Calculated properties

CdGe2O5 (space group P-1, #2), (010)-oriented surface, 9.9 Å film
functional: DFT-PBEsol
surface energy per unit area: 1.20 J/m2

Sc2SbTe (space group P4/mmm, #123), (110)-oriented surface, 11.6 Å film
functional: DFT-r2SCAN
surface energy per unit area: 0.45 J/m2

Pd6Ge2Sb (space group P-62m, #189), (10-10)-oriented surface, 18.5 Å film
functional: DFT-r2SCAN
surface energy per unit area: 1.33 J/m2

Y5Ir4In (space group P4/mmm, #123), (110)-oriented surface, 7.1 Å film
functional: DFT-HSE06
remark: doubtful: it includes the strain energy of another functional's geometry
surface energy per unit area: 1.33 J/m2

CrMn2Ni (space group P4/mmm, #123), (110)-oriented surface, 8.2 Å film
functional: PET-OMat-S (machine-learned potential)
surface energy per unit area: 2.03 J/m2

beta1-K2UF6, (10-10)-oriented surface, 5.7 Å film
functional: DFT-HSE06
remark: doubtful: it includes the strain energy of another functional's geometry
surface energy per unit area: 0.32 J/m2

Mg6Pd2Cu (space group P-3m1, #164), (11-20)-oriented surface, 4.6 Å film
functional: PET-MAD-S 1.6 (machine-learned potential)
surface energy per unit area: 0.81 J/m2

La4HfAs5 (space group I4, #79), (110)-oriented surface, 13.3 Å film
functional: DFT-HSE06
remark: doubtful: it includes the strain energy of another functional's geometry
surface energy per unit area: 0.95 J/m2

Hf3Ti2C5 (space group Immm), (010) surface, 9.0 Å film
functional: MACE-MPA-0 (machine-learned potential)
surface energy per unit area: 2.02 J/m2

Ti3Zn2O (space group P4_132, #213), (001)-oriented surface, 10.1 Å film
functional: DFT-r2SCAN
surface energy per unit area: 2.11 J/m2

HfNiAuAl (space group P-3m1, #164), (10-10)-oriented surface, 11.0 Å film
functional: HISS
remark: doubtful: it includes the strain energy of another functional's geometry
surface energy per unit area: 2.36 J/m2

TiSiO4 (space group P2_1/c, #14), (001)-oriented surface, 9.5 Å film
functional: LAK
remark: doubtful: it includes the strain energy of another functional's geometry
surface energy per unit area: 1.28 J/m2

MgLaCuGa2 (space group I-4m2, #119), (100)-oriented surface, 8.5 Å film
functional: WC
remark: doubtful: it includes the strain energy of another functional's geometry
surface energy per unit area: 1.24 J/m2

ScNbPt2Sn2 (space group Pmn2_1, #31), (100)-oriented surface, 4.4 Å film
functional: rev-vdW-DF2
remark: doubtful: it includes the strain energy of another functional's geometry
surface energy per unit area: 1.62 J/m2

V3CrMn (space group Cmcm), (001) surface, 6.1 Å film
functional: DFT-HSE06
remark: doubtful: it includes the strain energy of another functional's geometry
surface energy per unit area: 3.48 J/m2

CoPt4 (space group R-3m, #166), (10-11)-oriented surface, 7.1 Å film
functional: PET-OMat-S (machine-learned potential)
surface energy per unit area: 2.18 J/m2

Cd4S3Te (space group R3m), (11-20) surface, 4.2 Å film
functional: DFT-PBEsol
surface energy per unit area: 0.28 J/m2

LaAuGaAl2 (space group Imm2), (100) surface, 8.6 Å film
functional: SCAN+rVV10
remark: doubtful: it includes the strain energy of another functional's geometry
surface energy per unit area: 1.46 J/m2

Sc6Zn5Si (space group Cmmm, #65), (010)-oriented surface, 7.0 Å film
functional: PET-OMAD-S (machine-learned potential)
surface energy per unit area: 1.38 J/m2

V2TiO5 (space group Cmcm), (001) surface, 14.6 Å film
functional: PET-OMat-S (machine-learned potential)
surface energy per unit area: 1.12 J/m2

MgHg2S3 (space group Cmc2_1, #36), (100)-oriented surface, 12.3 Å film
functional: r2SCAN+rVV10+SOC
remark: doubtful: it includes the strain energy of another functional's geometry
surface energy per unit area: 0.34 J/m2

BaCuSi (space group P-6m2, #187), (11-20)-oriented surface, 6.2 Å film
functional: DFT (LDA)
remark: doubtful: it includes the strain energy of another functional's geometry
surface energy per unit area: 0.88 J/m2

MgY3Ir3Zn2 (space group Amm2), (010) surface, 12.2 Å film
functional: DFT-HSE06
remark: doubtful: it includes the strain energy of another functional's geometry
surface energy per unit area: 1.41 J/m2

MnP-type PtSi, (110)-oriented surface, 6.1 Å film
functional: r2SCAN+SOC
remark: doubtful: it includes the strain energy of another functional's geometry
surface energy per unit area: 1.55 J/m2

YSc2Al6 (space group P6/mmm, #191), (10-10)-oriented surface, 6.7 Å film
functional: DFT-PBEsol
surface energy per unit area: 1.42 J/m2

HfSn2GeO8 (space group Immm), (001) surface, 10.0 Å film
functional: DFT-PBEsol
surface energy per unit area: 1.19 J/m2

Al4GaP3As2 (space group Cm, #8), (010)-oriented surface, 3.9 Å film
functional: DFT-r2SCAN
surface energy per unit area: 0.74 J/m2

La5P4As (space group Immm), (100) surface, 8.5 Å film
functional: DFT-HSE06
remark: doubtful: it includes the strain energy of another functional's geometry
surface energy per unit area: 1.19 J/m2

Cd2HgS2Te (space group I-4m2, #119), (100)-oriented surface, 4.3 Å film
functional: DFT-r2SCAN
surface energy per unit area: 0.25 J/m2

SrTiO3 (space group R-3, #148), (10-11)-oriented surface, 13.3 Å film
functional: rigid-ion Morse (force field)
surface energy per unit area: 1.03 J/m2

TiFe2Ga (space group Fm-3m, #225), (110)-oriented surface, 8.1 Å film
functional: DFT-PBEsol
remark: doubtful
surface energy per unit area: 2.46 J/m2

PtAl4Ge (space group P4/mmm, #123), (101)-oriented surface, 13.8 Å film
functional: PET-MAD-S 1.6 (machine-learned potential)
surface energy per unit area: 1.08 J/m2